DFT results

| compound | space group | functional | real relative permittivity (n² − k²) at 633 nm | ε″(633 nm) |
|---|---|---|---|---|
| TaWMo2 | P4/mmm, no. 123 | r²SCAN | -2.9 | 22 |